We ran PET-OMat-S (machine-learned potential) on a neutral chromium-on-tin antisite defect in CCrFe2Sn (space group P4/mmm) (30-atom supercell, elemental reference states) and found that its defect formation energy is 0.44 eV.

When Al4Cu3Ir4Mo (space group C2) is calculated with r²SCAN, the cell parameter a is 8.155 Å, the cell parameter along the b axis is 4.643 Å, the unit-cell edge length c is 8.708 Å, the crystallographic density Dx is 11.73 g/cm^3, the average nearest-neighbor distance ⟨dNN⟩ is 2.541 Å and the conventional unit-cell parameter β is 92.38 deg.

We ran PBEsol on a neutral hafnium vacancy defect (14-fold site) in AuFe2Hf5 (space group I4/mcm) (32-atom supercell, elemental reference states) and found that its defect formation energy is 2.32 eV.

When CaLaZn (space group I4mm) is calculated with r2SCAN+SOC (remark: doubtful: it includes the strain energy of another functional's geometry), the enthalpy of formation is -0.19 eV/atom.

We ran HSE06 on ordered GaAs0.6Sb0.4 (space group I-4m2) and found that its computed max. energy gap near EF is 0.720 eV and its computed ε(lowest unoccupied) − ε(highest occupied) is 0.720 eV. Measurements on GaAs0.6Sb0.4 (alloy, F-43m) find a band gap of 0.95 eV (298 K, E0 transition; flash-evaporated films and bulk samples, optical measurement).

When Sc4CP2 (space group Pbam) is calculated with HSEsol, the mean density of states in a window of roughly ±0.4 eV centred on EF is 0.524 states/eV per atom.

We ran LDA on a Mg6S5Se(010) slab (space group C2/m) (film 5.5 angstroms in thickness) and found that its E_vac − E_CBM is 4.50 eV.

When Fe6Ge2Si (space group P-62m) is calculated with BEEF-vdW (remark: doubtful: it includes the strain energy of another functional's geometry), the enthalpy of formation is -0.14 eV/atom.

We ran BLYP on chlorine at the oxygen position (site 1 of 3) in HfLa2O5 (space group C2/c) (2.5% Cl doping) and found that its total spin magnetic moment of the cell is 1 μB and its largest single-site spin moment (m_max) is 0.144 μB.

When Cl5Cs2OTa (space group I4mm) is calculated with SOGGA11, the computed max. energy gap near EF is 3.143 eV and the computed ε(lowest unoccupied) − ε(highest occupied) is 3.143 eV.

When a neutral copper vacancy defect in CuS4Zr2 (space group I41/amd) (28-atom supercell, elemental reference states) is calculated with PBEsol, the defect formation energy is 0.19 eV.

We ran MS0 on a MoTa(100) slab (space group C2/m) (film 11.9 angstroms in thickness) (remark: doubtful) and found that its mean density of states in a window of roughly ±0.2 eV centred on EF is 0.725 states/eV per atom.